DFT results

| Crystal | Case | Theory | Result |
|---|---|---|---|
| gaseous Nb(CF3)Cl4⁻ | doublet, anion of: tetrachloro(trifluoromethyl)niobium | ωB97X-D3(BJ) | Hirshfeld charge on the Nb atom 0.57 e; Hirshfeld charge on the trifluoromethyl ligand -0.46 e; least positive Hirshfeld charge on one Cl atom -0.38 e; most positive Hirshfeld charge on one Cl atom -0.23 e; Hirshfeld spin population on the Nb atom 0.81; Hirshfeld spin population on the trifluoromethyl ligand 0.03 |
| gaseous Nb(SiMe3)F4⁺ | doublet, rearranged, cation of: tetrafluoro(trimethylsilyl)niobium | ωB97X-D3(BJ) | Hirshfeld charge on the Nb atom 1.18 e; least positive Hirshfeld charge on one F atom -0.22 e; most positive Hirshfeld charge on one F atom -0.12 e; Hirshfeld spin population on the Nb atom 0.85; lowest Hirshfeld spin population on one F atom 0.01; highest Hirshfeld spin population on one F atom 0.08 |